PBEsol predicts that Ni3Co3Sn2 in Pmm2 has a density of 9.867 g/cc, a mean nearest-neighbour distance of 2.511 Å, a unit-cell parameter a of 4.194 Å, a b of 5.250 Å, a c-axis lattice parameter of 4.512 Å and a mean bond length between the Co site and its 12 nearest neighbours of 2.596 Å.